Formula  Symmetry  Method  Formation enthalpy [eV per atom]
Al5As4Sb  R3m  DFT-PBEsol  -0.35